Computed values

| Compound | Symmetry | Method | Result |
|---|---|---|---|
| Ca₂Pt₁₂Ge₇ | P3̄ | r²SCAN | volume 16.8 Å³/atom |
| Zr₂(PO₄)₂(SO₄) | Cc | r²SCAN | electron density of states mass 9.3 m_e; effective density of conduction states at 300 K 7.2e+20 per cm³; distance to the next conduction band 0.00 eV; hole mass 6.1 m_e; hole density of states mass 8.1 m_e; effective density of valence states at 300 K 5.8e+20 per cm³ |
| NbMn₂Pt₉ | P4/mmm | r²SCAN | nearest neighbours (Mn–Pt) 2.74 Å; nearest neighbours (Nb–Pt) 2.77 Å; nearest neighbours (Pt–Pt) 2.77 Å |
| Nb3TeBr4Cl3 | P3m1 | r²SCAN+rVV10 | mean Bader charge (Nb) 1.49 e; mean Bader charge (Te) -0.39 e; mean Bader charge (Br) -0.57 e; mean Bader charge (Cl) -0.59 e |
| YNi3As2 | P-3m1 | r²SCAN | unscreened plasma energy of free electrons 4.87 eV; least unscreened plasma energy over polarisations 4.29 eV; lowest plasmon 18.28 eV; sunlight absorbed by an opaque piece 45 %; daylight through a 10 nm film 38 %; width of hyperbolic range 0.00 eV |
| Y6AgIn2 | P42/mnm | r²SCAN | nearest neighbours (Y–Ag) 3.07 Å; nearest neighbours (Y–In) 3.21 Å |
| CsLu₂Cu₃Se₅ | Cmcm | r²SCAN | distance to the next valence band 0.03 eV |
| FeRuSb₄ | P2/m | r²SCAN | volume 21.1 Å³/atom |
| Sc₄NiIn₁₂ | Im3̄m | r²SCAN | electrons per atom (filled shells, In 5p) 2.1; band centre from the Fermi level (filled shells, In 5p) -3.60 eV |
| SrNpTiO6 | P-31c | r²SCAN | electron density of states mass 16 m_e; effective density of conduction states at 300 K 1.7e+21 per cm³; distance to the next conduction band of its spin 0.00 eV; distance to the conduction bottom of the other spin 0.12 eV; hole density of states mass 29 m_e; effective density of valence states at 300 K 4e+21 per cm³ |
| TaCoNiRu | Pmmm | r²SCAN | states at Fermi level with spin-orbit coupling 0.53 per eV per atom; cohesive energy with spin-orbit coupling 5.96 eV/atom |
| La3Pt3Bi4 | I-43d | r²SCAN+rVV10 | wavelength (dip in reflectance) 440 nm; reflectance (dip in reflectance) 43 % |